Relaxed structures from a DFT study of N on O's site near the interface of amorphous HfO2 on amorphous In3GaZn2O8

They can include metastable forms and reference structures, such as a clean host or a free molecule. Learned potentials proposed many of the starting structures, and made any amorphous part.

A periodic cell (Ga20Hf80In60NO319Zn40, charge +5), relaxed in HSE06:
520
Lattice="11 11 0 -11 11 0 0 0 26.6804" pbc="T T T"
O -5.765 14.363 0.036
O 4.343 5.868 0.338
In 1.709 9.26 0.257
In 1.734 20.222 0.278
O 4.367 16.746 0.353
O -5.934 10.966 0.508
O 5.052 11.041 0.527
O -7.511 8.263 0.743
O 3.472 8.326 0.726
Ga 0.802 15.072 0.742
Ga 0.85 4.082 0.75
In -1.35 1.837 0.948
O -0.473 5.401 0.915
In -1.365 12.807 0.937
O -0.527 16.379 0.93
O 0.419 7.795 1.128
Zn -5.975 12.781 1.112
Zn 5.066 12.901 1.087
O 0.438 18.746 1.109
O -3.969 5.298 1.434
Zn -4.087 7.374 1.411
Zn 6.914 7.449 1.436
O -3.957 16.376 1.416
O -3.581 9.684 1.479
O 7.438 9.664 1.468
O -2.135 7.359 1.572
O -2.122 18.375 1.607
In -1.395 9.405 1.78
In -1.386 20.413 1.795
O 0.619 2.594 1.915
O 0.69 10.231 1.889
In -9.12 11.917 1.944
In 1.895 11.955 1.9
O 0.567 13.586 1.902
O 0.694 21.181 1.909
O 1.959 5.075 1.959
In -6.141 9.494 1.974
In 4.833 9.544 1.956
O 1.923 16.054 1.957
In 3.656 6.566 2.125
Zn -5.233 15.097 2.054
In 3.649 17.515 2.113
Zn 7.213 11.434 2.228
In -2.091 5.267 2.328
Zn -3.791 11.417 2.325
Ga 0.741 6.458 2.399
O -7.46 13.112 2.447
O 3.546 13.168 2.395
In -2.136 16.272 2.366
Ga 0.718 17.439 2.409
O -1.769 11.415 2.465
O 9.242 11.42 2.474
O -4.583 13.262 2.481
O 6.427 13.298 2.496
Zn 5.919 15.149 2.461
O -1.812 3.209 2.747
O -5.61 7.603 2.758
O 5.379 7.662 2.77
O -1.858 14.225 2.82
O -7.895 10.379 2.936
O 3.098 10.435 2.921
Zn 3.052 3.818 3.233
Zn 2.984 14.807 3.235
O 2.112 7.358 3.304
O 2.101 18.316 3.313
O 4.644 5.026 3.363
O 5.768 10.731 3.521
O 4.571 16.029 3.476
O -5.26 10.686 3.574
O -0.493 5.96 3.652
In 1.519 9.263 3.668
O -0.519 16.944 3.671
In 1.528 20.224 3.707
Zn 4.22 11.883 3.796
O -0.744 9.119 3.879
Zn -6.819 11.83 3.856
Zn 7.78 13.421 3.912
Zn -3.348 13.504 3.934
O -0.742 20.1 3.915
In 0.025 3.349 3.971
In -0.046 14.383 3.98
O -3.085 5.638 4.213
O 0.665 1.267 4.315
O 0.6 12.331 4.316
O -3.098 16.635 4.299
In -1.082 11.129 4.494
In 9.937 11.129 4.509
In 5.791 6.526 4.591
In -5.207 6.584 4.633
In -1.751 7.394 4.637
O 1.878 3.964 4.73
O 1.81 14.972 4.743
In -1.778 18.403 4.656
O -3.707 8.089 4.882
O 7.261 8.082 4.905
O -3.024 11.688 4.887
O 8.007 11.677 4.914
In -4.408 9.905 5.316
In 6.612 9.941 5.267
O -7.54 12.304 5.536
O 3.451 12.345 5.451
O -1.177 3.647 5.617
O 7.073 14.099 5.613
O 3.876 6.893 5.703
O 1.846 9.332 5.729
O -3.93 14.117 5.722
O -1.211 14.71 5.707
O 3.862 17.962 5.662
Ga -2.877 4.636 5.791
O -9.181 9.31 5.776
Ga -2.919 15.673 5.892
In 2.656 16.309 6.06
In 2.597 5.255 6.156
In 1.513 12.129 6.196
O -4.675 5.489 6.302
O 4.73 9.721 6.326
In -9.484 12.084 6.252
O -6.26 9.694 6.417
O -4.685 16.539 6.404
O -1.04 7.905 6.515
Ga -7.673 8.481 6.536
Ga 3.339 8.477 6.472
O 10.63 10.999 6.546
O -0.374 11.053 6.543
O -1.113 18.818 6.584
Ga 4.252 11.439 6.843
In -3.328 12.372 6.847
Zn 5.496 14.618 6.771
Ga -6.746 11.406 6.928
In 7.605 12.454 6.887
Zn -5.516 14.587 6.856
Zn 0.317 9.195 6.956
Zn 0.252 20.142 6.965
O -3.542 10.316 7.172
O 7.402 10.394 7.153
O 5.546 12.615 7.347
O 1.055 16.597 7.327
O -2.178 5.277 7.414
O 1.019 5.473 7.426
O -5.382 12.513 7.378
O 3.793 15.249 7.387
O 3.835 4.287 7.474
In -0.263 15.04 7.539
In -0.423 3.938 7.633
O -2.242 16.235 7.603
O 0.831 2.202 7.932
Ga -1.718 6.976 7.894
O 2.726 11.371 7.859
O 0.803 13.261 7.925
O -1.955 2.321 8.042
Zn 6.001 6.447 7.988
O -8.247 11.28 7.96
Ga -1.899 18.035 7.993
Zn -4.471 6.007 8.104
O 2.854 8.107 8.235
O -2.081 13.135 8.261
O 2.764 19.101 8.266
In 10.259 11.625 8.544
In -0.587 11.581 8.609
O -3.322 7.475 8.724
O 7.476 7.606 8.699
O 6.34 15.075 8.75
Zn 1.484 17.693 8.849
Zn 1.497 6.694 8.891
O 0.57 9.759 8.874
O -4.831 14.713 8.896
O 0.379 20.724 8.915
In -3.728 9.507 9.031
In 6.922 9.757 9.02
O -0.487 6.998 9.256
Zn -5.335 12.792 9.337
Zn 2.225 12.965 9.254
In -2.868 14.853 9.308
In 2.708 9.85 9.45
Zn 5.389 12.444 9.35
Zn -8.907 12.924 9.399
In 4.306 15.555 9.389
O -0.539 18.146 9.357
In 4.206 4.453 9.539
In -8.548 9.843 9.52
O 4.951 10.501 9.514
O -0.815 15.443 9.64
In -2.984 3.378 9.72
O -5.645 6.415 9.714
O 5.197 6.417 9.73
O -1.832 10.091 9.703
O 8.902 10.138 9.667
O 7.234 12.308 9.716
O -0.972 4.234 9.773
O -7.05 13.408 9.896
O 3.983 13.589 9.884
O -4.387 11.304 10.032
O 2.6 5.637 10.226
O 2.678 16.734 10.163
Ga -0.787 19.935 10.215
Ga -0.388 8.778 10.277
O -6.621 9.494 10.379
O -0.64 1.185 10.521
O 2.372 11.53 10.649
In -7.117 7.483 10.717
O -0.522 12.159 10.66
Ga -1.159 5.912 10.759
O 1.345 7.995 10.804
O -8.744 11.439 10.822
Ga -1.22 17.042 10.821
In 6.891 7.11 10.928
In -4.014 6.988 11.022
O -3.012 16.329 10.973
O 1.973 19.248 11.029
In 3.622 7.227 11.085
O -4.149 8.99 11.145
O 6.568 9.133 11.07
In -2.553 11.582 11.101
O -2.717 13.695 11.109
O 1.607 14.018 11.145
O 1.625 2.963 11.191
O -2.967 5.279 11.171
In -0.423 14.148 11.201
O -1.721 7.68 11.274
In 8.426 11.641 11.251
O -1.98 18.722 11.299
O 3.561 9.207 11.453
Ga 5.117 10.205 11.497
Ga -5.421 10.351 11.496
In -0.416 3.026 11.581
O -2.516 2.732 11.765
Zn 0.894 11.333 11.844
Zn -10.336 11.351 11.845
In -7.461 12.896 11.937
In 3.526 12.975 11.902
In 2.019 15.862 11.981
O -0.26 20.593 11.964
O 4.049 4.077 12.074
In 2.01 4.773 12.12
O -0.182 9.741 12.134
O -0.179 16.268 12.143
O -0.139 5.22 12.173
O 5.362 11.935 12.22
O 3.913 15.055 12.245
O -5.525 12.066 12.346
O 5.303 6.79 12.44
Zn -3.464 14.884 12.365
O -5.874 6.838 12.456
Zn -2.993 4.223 12.91
In 1.22 8.29 12.867
O -3.067 10.76 12.929
In 1.223 19.326 12.914
In -1.982 8.848 12.989
O 7.992 10.685 12.99
In -1.973 19.809 13.115
O -0.197 1.495 13.159
Ga 4.92 5.156 13.241
O 2.566 6.582 13.173
N -1.191 13.363 13.182
Ga 4.866 16.18 13.28
O 2.339 11.925 13.398
O -5.841 9.888 13.503
O -0.624 12.291 13.492
O 2.123 17.393 13.484
O 5.125 9.907 13.648
O -8.375 12.022 13.605
O -2.186 13.682 13.795
O 6.333 15.24 13.776
O -4.545 15.297 13.776
O -0.424 7.496 13.881
Zn -5.217 8.081 13.912
Zn 5.748 8.095 13.9
O -0.432 18.548 13.918
O 1.21 3.937 13.957
O -3.359 7.696 13.962
O 7.588 7.699 13.982
O 1.026 14.76 13.969
Hf -4.652 11.432 14.238
Hf 6.332 11.423 14.221
Zn 3.299 10.373 14.295
Hf 0.191 16.625 14.314
O -1.83 4.581 14.415
Hf -0.076 5.588 14.374
Zn -7.613 10.395 14.366
Hf 1.18 2.054 14.679
O 2.241 8.739 14.664
O -8.734 8.768 14.666
Zn 9.778 11.763 14.725
Hf 1.241 12.947 14.844
O 4.271 5.267 14.972
O 4.253 16.343 15.046
O 5.19 12.938 15.067
O -5.794 12.966 15.095
O -1.532 16.216 15.237
Hf 3.115 6.977 15.348
O -10.534 10.93 15.371
O 0.643 10.865 15.424
O 8.069 11.424 15.369
Zn -2.988 17.594 15.436
Hf 3.085 17.996 15.434
Zn -2.761 6.756 15.51
O -2.989 11.313 15.499
O -6.149 8.014 15.634
O 4.886 7.958 15.649
Zn -1.133 11.364 15.593
O -0.562 2.442 15.673
O 1.444 5.931 15.813
Hf -5.255 14.909 15.771
Hf 5.827 14.916 15.756
O -0.467 13.27 15.869
O 1.314 17.013 15.981
O -5.279 10.756 16.138
O 3.148 10.778 16.243
O 5.871 10.772 16.181
O -8.555 13.389 16.237
O 2.516 13.452 16.219
O -1.042 5.962 16.253
O -7.945 10.731 16.31
O 7.47 13.794 16.344
Hf -1.77 3.871 16.437
O -4.046 5.462 16.378
O -3.556 13.791 16.397
O -4.222 16.465 16.454
Hf -1.737 14.688 16.57
Hf -9.677 9.779 16.691
Hf 1.51 9.664 16.787
Hf -6.719 12.239 16.841
Hf 4.399 12.225 16.872
O 7.668 7.898 17.003
O -3.354 7.985 17.018
Hf -5.203 8.939 17.181
Hf 5.821 8.913 17.178
O 2.521 7.834 17.26
Hf 7.798 11.897 17.308
O 4.709 14.389 17.339
O 2.544 18.826 17.335
O -0.184 8.308 17.398
Hf -3.31 11.939 17.394
O -6.354 14.409 17.351
O -0.227 19.178 17.37
O 0.109 4.123 17.595
Hf 0.597 6.388 17.647
O -1.503 10.747 17.63
O 0.159 15.213 17.611
O 9.489 10.663 17.659
Hf 1.978 3.317 17.927
Hf 2.026 14.348 17.945
Hf 0.863 17.547 17.935
O -2.268 15.789 18.137
O -1.777 2.064 18.25
O -2.383 4.643 18.218
Hf -3.905 6.029 18.348
Hf -1.953 8.825 18.332
O -5.126 12.27 18.32
O 5.972 12.267 18.337
O -1.801 13.137 18.263
Hf -1.972 19.783 18.33
O -5.669 7.396 18.421
O 5.349 7.399 18.448
Hf -3.941 17.038 18.386
O -6.487 9.883 18.538
O 4.501 9.886 18.5
O 7.224 9.998 18.487
O -3.773 10.071 18.498
O -9.742 10.677 18.479
O 1.324 10.696 18.498
O 2.161 5.188 18.694
O -7.667 12.896 18.688
O 3.365 12.898 18.673
O 2.269 16.148 18.827
O 0.864 2.133 19.128
O 0.878 13.179 19.101
Hf -0.539 0.562 19.252
Hf -0.501 11.594 19.26
O 5.979 15.841 19.333
Hf -0.965 3.675 19.447
O -4.982 15.775 19.357
O -0.313 5.892 19.506
O -2.625 7.221 19.469
Hf 3.67 8.147 19.458
Hf -7.313 8.15 19.45
Hf -5.789 13.994 19.476
Hf 5.265 14.022 19.47
Hf -0.897 14.737 19.482
O -2.647 18.203 19.511
O -0.27 16.89 19.589
O 1.538 18.67 19.722
O 1.548 7.743 19.771
O -0.968 9.543 19.965
Hf 5.905 10.693 20.019
O -0.955 20.457 19.978
Hf -5.121 10.705 20.051
Hf -8.517 11.683 20.114
Hf 2.528 11.692 20.115
O -4.181 13.407 20.491
O 6.841 13.472 20.52
Hf 1.541 5.789 20.641
O -1.182 1.954 20.718
O -2.289 4.525 20.726
O 3.654 6.527 20.663
O -8.298 9.707 20.738
O -6.501 12.034 20.735
O 4.536 12.038 20.721
O -1.147 12.971 20.697
O -2.299 15.529 20.698
O 3.636 17.59 20.748
O 2.736 9.738 20.765
Hf 1.567 16.758 20.776
O -5.928 9.028 20.921
O 5.073 9.027 20.904
O 0.486 4.002 21.026
O -10.376 11.189 21.016
O 0.65 11.207 21.002
Hf -1.687 6.354 21.149
O 0.507 14.993 21.071
Hf 0.724 9.084 21.199
O -6.69 14.686 21.188
O 4.313 14.704 21.169
Hf -1.693 17.367 21.177
Hf 0.701 20.089 21.221
O 7.346 10.635 21.347
O -3.671 10.628 21.366
O -8.704 12.929 21.733
O 2.312 12.94 21.724
O 0.125 6.992 21.873
O 0.138 17.985 21.913
Hf -3.483 3.496 22.018
Hf -3.525 14.486 21.97
Hf 0.31 2.164 22.099
O -2.955 7.608 22.092
Hf 0.324 13.127 22.112
O -2.952 18.638 22.102
Hf 4.394 5.49 22.28
Hf 4.437 16.493 22.289
O -4.56 5.213 22.409
O -4.581 16.214 22.391
O 2.262 5.63 22.541
Hf -7.099 9.12 22.627
Hf 3.909 9.161 22.622
O 2.281 16.628 22.633
Hf -2.783 9.52 22.658
Hf 8.221 9.552 22.671
Hf -6.849 13.146 22.687
Hf 4.175 13.161 22.669
O 1.974 8.569 22.825
O -0.765 9.401 22.78
O 1.966 19.561 22.832
O -0.762 20.419 22.796
O -2.113 5.367 23.077
O -6.803 11.019 23.126
O 4.231 11.055 23.123
O -2.128 16.39 23.067
O -4.796 13.354 23.239
O -2.088 13.632 23.232
O -2.078 2.622 23.294
O -6.183 7.373 23.303
O 4.815 7.394 23.271
O 6.216 13.365 23.261
O 0.613 0.69 23.732
O 0.605 11.677 23.716
O -6.936 15.038 23.69
O 4.064 15.044 23.663
O 0.447 3.263 23.825
Hf -3.708 6.592 23.821
Hf 1.363 6.868 23.829
O 0.436 14.252 23.822
Hf -3.742 17.609 23.788
Hf 1.361 17.89 23.896
O -2.365 10.916 24.218
O -3.698 8.652 24.267
O 7.291 8.662 24.261
O 8.634 10.925 24.259
Hf -1.275 15.213 24.532
Hf -1.264 4.227 24.566
Hf -3.434 12.686 24.637
O -7.759 12.813 24.595
O 3.211 12.835 24.56
Hf -0.483 10.244 24.684
Hf 7.547 12.715 24.689
Hf -0.47 21.265 24.705
O 3.743 9.23 24.846
O -0.042 5.919 24.917
O -7.257 9.173 24.856
O -4.861 11.213 24.934
O 6.153 11.203 24.941
O -0.072 16.915 24.929
O -5.22 5.806 25.011
O 5.749 5.823 24.997
O 2.835 6.313 25.041
O 2.815 17.309 25.105
O 0.594 8.509 25.24
Hf 1.191 1.917 25.266
Hf -6.872 11.086 25.265
Hf 4.144 11.141 25.271
Hf 1.177 12.899 25.265
O 0.603 19.516 25.251
O -2.982 14.51 25.43
O -2.942 3.514 25.498
O -2.554 6.246 25.486
O -2.597 17.255 25.485
Hf -6.484 7.377 25.615
Hf 4.501 7.437 25.601
Hf 3.841 15.327 25.627
Hf 3.868 4.403 25.655
Hf -3.706 9.907 26.085
Hf 7.315 9.903 26.07
O -0.133 0.584 26.203
O -0.383 3.131 26.212
O -1.698 9.163 26.217
O -0.143 11.566 26.184
O -0.426 14.121 26.194
O -1.685 20.152 26.221
O 2.182 3.536 26.273
Zn -4.244 4.67 26.315
O 2.151 14.501 26.293
Zn -4.113 15.815 26.262
Hf -0.953 7.122 26.366
O 5.281 14.17 26.364
Hf -0.975 18.113 26.386
O 6.058 8.328 26.548
O -8.607 11.274 26.523
O 2.382 11.31 26.498
O -4.937 8.299 26.561
O -3.033 11.969 26.592
O 7.958 11.967 26.647
